Crystal  Symmetry  Case  Functional  Remark  Result
orthorhombic In2SeS  Pmn21  (110) facet, film thickness 3.8 Å  vdW-DF3-opt1  doubtful: it includes the strain energy of another functional's geometry  E_surf 0.38 J/m²
tetragonal Sc-Rh-Au compound Sc5RhAu4  P4/mmm  (110) facet, film thickness 7.0 Å  r²SCAN+SOC  doubtful: it includes the strain energy of another functional's geometry  E_surf 1.25 J/m²
rhombohedral W-Mo-Ru compound W3Mo3Ru7  R3m  neutral Ru vacancy (V_Ru) (next to 3 Mo, 5 Ru and 4 W), periodic cell with 52 atoms  DFT-r2SCAN  -  average outward movement of the atoms coordinating the defect site -0.082 Å; max. displacement of host atoms 0.449 Å
orthorhombic AgBi3O4Br2  Amm2  Pb-for-Bi substitution (Pb_Bi) (site 2 of 3), 1 of 9 replaced  DFT-PBEsol  doubtful: it relaxed to a cell whose proportions differ from the given one's by over 8%  net spin magnetization integrated over the cell 1 μ_B; largest single-site spin moment (m_max) 0.389 μ_B
monoclinic Cd3Zn3S2Se4  Cm  -  DFT-HSE06  -  computed widest gap in the density of states around E_F 2.004 eV; computed HOMO-LUMO energy gap ΔE_HL 2.004 eV
Ba2MgMoO6  Fm-3m  -  PET-MAD-S 1.6 (machine-learned potential)  -  V/N 13.3 A^3/atom
orthorhombic lanthanum palladium germanide (LaPd2Ge)  Pnma  -  DFT-HSE06  -  density of states N(E) averaged over approximately E_F ± 0.4 eV 0.319 states/eV per atom
Nb2Pd  Fmmm  W substituting for Nb, 1 in 18  r²SCAN+SOC  doubtful: it includes the strain energy of another functional's geometry  substitution energy 0.44 eV
tetragonal strontium palladium gold arsenide (SrPdAuAs2)  P4/nmm  (100) facet, film thickness 4.5 Å  r²SCAN+rVV10  doubtful  electron work function 3.97 eV
monoclinic CdZn4Se2Te3  Cm  (010) facet, film thickness 8.5 Å  optB88-vdW  -  electron affinity 3.96 eV
orthorhombic magnesium zinc selenide (MgZnSe2)  Pna21  -  PET-OMat-S (machine-learned potential)  -  formation energy from the elements -0.97 eV per atom
hexagonal Ti4C3Sb  P63/mmc  P-for-C substitution (P_C) (site 1 of 2), dopant: P, 16.7%  DFT-HSE06  -  density of states N(E) averaged over approximately E_F ± 0.4 eV 0.318 states/eV per atom
WMoSeTe3  -  neutral Te vacancy (V_Te) (site 1 of 3) in a sheet, periodic cell with 36 atoms  HISS  doubtful  valence band maximum below the vacuum level 5.56 eV
hexagonal Mg-La-Au-In compound Mg3La3AuIn2  P-62m  (10-10) facet, film thickness 6.6 Å  BLYP  -  computed energy gap 0.00 eV
rhombohedral Ba2AgO6I  R-3  neutral Ag vacancy (V_Ag), 40-atom cell, μ_i = μ_i(pure element)  DFT-r2SCAN  -  formation enthalpy 0.74 eV
Cd4GaP7  P1  middle pair  DFT-r2SCAN  -  defect pairing energy (negative when pairing is favourable) -0.219 eV
tetragonal strontium rhodium palladium germanide (Sr2Rh3PdGe4)  P-4m2  neutral Rh on the Ge site (Rh_Ge) (site 3 of 3), 30-atom cell, μ_i = μ_i(pure element)  DFT-r2SCAN  -  formation enthalpy 1.84 eV
orthorhombic ZnSiN2  Pna21  Se substituting for Si, 1 in 8  DFT-HSE06  -  computed widest gap in the density of states around E_F 2.678 eV; computed HOMO-LUMO energy gap ΔE_HL 2.678 eV
cubic zirconium silver sulfide (Zr2AgS4)  Fd-3m  N-for-S substitution (N_S), 1 of 32 replaced  DFT-HSE06  -  substitution energy 0.35 eV
rhombohedral copper cobalt nickel sulfide (CuCo3Ni2S8)  R3m  neutral Ni vacancy (V_Ni) (6-fold site), periodic cell with 28 atoms  DFT (LDA)  -  density of states N(E) averaged over approximately E_F ± 0.4 eV 0.610 states/eV per atom
monoclinic barium magnesium aluminum arsenide (Ba2MgAl2As4)  C2/m  neutral O interstitial (O_i), 36-atom cell, μ_i = μ_i(pure element)  DFT-r2SCAN  -  formation enthalpy -2.64 eV
Sr2AuIn3  Cm  (010) surface, 9.7 Å film  PBEsol+D3(BJ)  doubtful: it includes the strain energy of another functional's geometry  E_surf 1.14 J/m²
BaCrSn2F8  P-1  Cu substituting for Sn, 1 in 6  r²SCAN+rVV10  -  net spin magnetization integrated over the cell 11 μ_B; largest single-site spin moment (m_max) 3.131 μ_B
monoclinic GaAl4P4As  Cm  (010) facet, film thickness 7.8 Å  DFT-r2SCAN  -  electron affinity 4.20 eV